Calculated properties

Crystal  System  Theory  Remark  Result
dissociation of adsorbed SiH4 into adsorbed SiH3 and H on O-precovered Ru(10-15) (8.9 O atoms per nm²)  supercell area of 1.35 nm²  optB88-vdW//rev-vdW-DF2  the same calculation in rev-vdW-DF2 missed its lab check on clean surfaces' barriers; the layer rearranges into a higher form than its reference, and a lower one may exist; it may split as it lands; the search may have missed a lower arrangement of the layer; the saddle is mainly another motion than the bond's breaking  energy barrier for the surface reaction from the adsorbed initial state 0.10 eV
the reaction Mo(CH2CHCH2)Cp(CO)2* → MoCp(CO)2* + CH2CHCH2* on Mo(110) precovered with 9.1 CO per nm²  1.75 nm² cell  optB88-vdW//rev-vdW-DF2  the same calculation in rev-vdW-DF2 missed its lab check on clean surfaces' barriers; the barrier may be far too high, as the path may not begin at the reactant's lowest pose  energy barrier for the surface reaction from the adsorbed initial state 1.07 eV
the reaction HI* → H* + I* on Ir(111) precovered with 5.8 I per nm²  1.03 nm² cell  r²SCAN+rVV10//rev-vdW-DF2  the same calculation in rev-vdW-DF2 missed its lab check on clean surfaces' barriers  energy barrier for the surface reaction from the adsorbed initial state 0.12 eV; reverse barrier referenced to the products adsorbed separately 1.22 eV
the reaction Rh(acac)(cod)* → Rh(cod)* + acac* on Rh(111) precovered with 15.9 Zn per nm²  1.57 nm² cell, acac: acetylacetonate, cod: 1,5-cyclooctadiene  optB88-vdW//rev-vdW-DF2  the same calculation in rev-vdW-DF2 missed its lab check on clean surfaces' barriers  energy barrier for the surface reaction from the adsorbed initial state 0.28 eV; E_a,app (from the gas-phase reactant) -0.80 eV
dissociation of adsorbed SiH3Cl into adsorbed SiH2Cl and H on the Br-covered, Si-terminated Mo3Si(110) surface (7.4 Br nm⁻²)  supercell area of 1.35 nm²  r²SCAN+rVV10//rev-vdW-DF2  the same calculation in rev-vdW-DF2 missed its lab check on clean surfaces' barriers; the layer rearranges into a higher form than its reference, and a lower one may exist  energy barrier for the surface reaction from the adsorbed initial state 0.88 eV; reverse barrier referenced to the products adsorbed separately 0.53 eV; E_a,app (from the gas-phase reactant) 0.60 eV
elementary step SiH3N(CH3)2* → SiH2N(CH3)2* + H* on the EtCp-precovered (3.4 per nm²) Si-terminated CoSi2(111) surface  supercell area of 1.49 nm²  RPBE//rev-vdW-DF2  the layer has a lower arrangement that the search missed; the barrier may be too high, as the path starts above the reactants' lowest state; the reactant is unbound in this method, so this means little  energy barrier for the surface reaction from the adsorbed initial state 3.12 eV
reaction H2* → 2 H* on Al-terminated Al3Ti(110) precovered with 3.6 N(CH3)2 per nm²  supercell area of 1.4 nm²  RPBE//rev-vdW-DF2  DFT didn't follow the whole path  energy barrier for the surface reaction from the adsorbed initial state 0.67 eV; reverse barrier referenced to the products adsorbed separately 1.10 eV; E_a,app (from the gas-phase reactant) 0.68 eV
the reaction MoO2Br2* → MoOBr2* + O* on Si-terminated tetragonal MoSi2(112) precovered with 6.5 Br per nm²  1.24 nm² cell  RPBE//rev-vdW-DF2  the surface itself rearranges; it may split as it lands; the layer has a lower arrangement that the search missed; the saddle has no imaginary mode on a rigid slab; the reactant is unbound in this method, so this means little  energy barrier for the surface reaction from the adsorbed initial state 1.02 eV